First-principles data

[hybrid DFT (HSE06)] SnGe2Pb5 in R3m, No. 160 (remark: doubtful: it includes the strain energy of another functional's geometry): formation energy = 0.23 eV atom⁻¹
[DFT-PBEsol] K2HfWO6 in Fm-3m, No. 225: formation energy = -2.62 eV atom⁻¹